Computed values

Task: estimate the r2SCAN meta-GGA result for BiSbAs2O8 (Pm) (+3% strain along the [001] axis, no transverse cell relaxation).
Answer: computed smallest direct gap 3.593 eV

Task: estimate the PET-OMat-S (machine-learned potential) result for Mg4CdZnO6 (P2/m).
Answer: volume 10 Å³/atom

Q: What does DFT (PBEsol) give for VNbO4 (I-4m2) (-0.5% biaxial strain parallel to (001))?
A: The lattice constant a is 3.838 Å, the lattice constant c is 9.734 Å, the density is 4.815 g/cm³, the mean distance to the nearest neighbour is 1.963 Å, the shortest distance from V to its first shell of neighbours is 1.965 Å and the longest distance from V to its first shell of neighbours is 2.027 Å.

Q: What does r2SCAN meta-GGA give for BaSrZr2O6 (P4/mmm)?
A: The energy relative to the Amm2 structure is -0.01 meV/atom.

Task: estimate the EAM (force field) result for dhcp Al (strained +0.75% in shear between [1-100] and [11-20]) (remark: without LO-TO splitting).
Answer: highest zone-center phonon frequency 303 cm-1

Task: estimate the PET-OMAD-S (machine-learned potential) result for CuTaSe3 (Amm2).
Answer: bulk modulus 73 GPa

Task: estimate the vdW-DF-cx result for ScInCS (P3m1).
Answer: computed smallest direct gap 1.120 eV

Q: What does PBE+U give for K2Mn2F7 (Imma)?
A: The volume is 16 Å³/atom.

Task: estimate the DFT (PBE) result for zircon-type ScPO4 (I41/amd) (+0.75% [110] uniaxial strain) (remark: doubtful).
Answer: hole mass (harmonic mean over directions) 2.506 m_e

Task: estimate the DFT (PBEsol) result for GeSi3O8 (C2/m) (+2% biaxial strain in the (100) plane).
Answer: volume 8 Å³/atom

Q: What does DFT (PBE) give for Ca2HgSb (Fm-3m) (+3% biaxial strain in the (111) plane, other dimensions held)?
A: The density of states within about 0.2 eV of the Fermi level is 0.785 states/eV per atom and the mean Fermi velocity is 5.500 10⁵ m/s.

When unstrained BiFeO3 (phase not stated) is measured, the density is 8.38 g/cm³ (ceramic, X-ray density, nominal composition, minor impurity phases present, X-ray diffraction).
Task: estimate the rev-vdW-DF2 result for super-tetragonal BiFeO3 (+0.8% biaxial strain parallel to (001)).
Answer: lattice constant a 3.744 Å, lattice constant c 4.700 Å, density 7.884 g/cm³, mean distance to the nearest neighbour 1.998 Å, shortest distance from Fe to its first shell of neighbours 1.851 Å and longest distance from Fe to its first shell of neighbours 1.977 Å

Q: What does GW (G0W0@LDA) give for LiICl2 (R-3m)?
A: The computed band gap is 3.8 eV.

Task: estimate the MACE-MPA-0+D3(BJ) (machine-learned potential) result for delafossite AgTaN2.
Answer: lowest optical phonon at the zone centre (negative if imaginary) -73.53 cm⁻¹

Q: What does DFT (PBE) give for SiZrO4 (I-4m2) (-3.6% biaxial strain in the (001) plane)?
A: The energy relative to the unstrained cell is 29.41 meV/atom and the mean in-plane stress, positive in tension is -11.48 GPa.

Q: What does DFT (PBE) give for MgHgSeTe (R3m)?
A: The formation energy is -0.6 eV/atom.

Task: estimate the PET-OMat-S (machine-learned potential) result for SiTa (I-4m2).
Answer: formation energy 0.1 eV/atom

Task: estimate the DFT (PBE) result for monoclinic WO3 (P21/c) (-1.6% [100] uniaxial strain).
Answer: longest distance from O to its first shell of neighbours 2.014 Å and mean transverse strain 0.447 %

Q: What does DFT (PBEsol) give for Zn2SeTe (P3m1) (-1.5% biaxial strain in the (11-20) plane)?
A: The strain normal to the (11-20) plane is 1.310 %.

Task: estimate the DFT (PBE) result for NbMo3N4 (P-6m2) ((0001)-plane biaxial strain: +1%, cell clamped out of plane).
Answer: mean distance to the nearest neighbour 2.201 Å, shortest distance from Mo to its first shell of neighbours 2.195 Å and longest distance from Mo to its first shell of neighbours 2.201 Å

Q: What does DFT-LDA give for SrMg2Bi2 (P-3m1) (on the lattice of CaMg2Bi2)?
A: The shear modulus (Hill average) is 29.08 GPa, the Young's modulus (Hill average) is 73.49 GPa, the elastic constant C11 is 92.11 GPa, the elastic constant C12 is 34.34 GPa and the elastic constant C13 is 33.79 GPa.

Task: estimate the MACE-MPA-0 (machine-learned potential) result for Ga3P2N (Cmc21) (+2.4% [001] uniaxial strain).
Answer: energy relative to the unstrained cell 4.395 meV/atom and uniaxial stress, positive in tension 3.371 GPa

Task: estimate the DFT (PBE) result for BaFe9Ge2 (I41/amd).
Answer: lattice constant a 10.36 Å and lattice constant c 6.418 Å

Task: estimate the MACE-MPA-0 (machine-learned potential) result for PbMoO2S (P4/mmm).
Answer: bulk modulus 105 GPa

Task: estimate the EAM (force field) result for W2CoAl5 (P4/mmm) (+1% uniaxial strain along [100]).
Answer: volume 16 Å³/atom

Q: What does DFT (PBEsol) give for YGa2AlN4 (Pm)?
A: The volume is 13 Å³/atom.

Q: What does DFT (PBEsol) give for TaMoCo6 (P-6m2) (-1.5% biaxial strain parallel to (0001))?
A: The lattice constant a is 4.993 Å, the lattice constant c is 4.099 Å, the density is 11.83 g/cm³, the mean distance to the nearest neighbour is 2.423 Å, the shortest distance from Ta to its first shell of neighbours is 2.497 Å and the longest distance from Ta to its first shell of neighbours is 2.548 Å.

Q: What does DFT (PBE) give for RuSi (P213) (in the CoSi lattice)?
A: The computed band gap is 0.2 eV.

Q: What does PET-MAD-S 1.6 (machine-learned potential) give for In2Ga3AsN4 (P1) (+2.4% strain along the [001] axis, no transverse cell relaxation)?
A: The energy relative to the unstrained cell is 6.259 meV/atom and the uniaxial stress, positive in tension is 5.555 GPa.

Task: estimate the DFT (PBEsol) result for CsLuCuO3 (Imm2).
Answer: density of states within about 0.2 eV of the Fermi level 0.219 states/eV per atom

Task: estimate the r2SCAN meta-GGA result for a two-dimensional structure of MgCdCl4.
Answer: ionization energy 8.3 eV

Task: estimate the DFT (PBEsol) result for TaSbO5 (Pmmm).
Answer: density 6.576 g/cm³, mean distance to the nearest neighbour 1.939 Å, lattice constant a 3.843 Å, lattice constant b 3.847 Å, lattice constant c 13.08 Å and mean distance from the Sb site to its 6 nearest neighbours 1.986 Å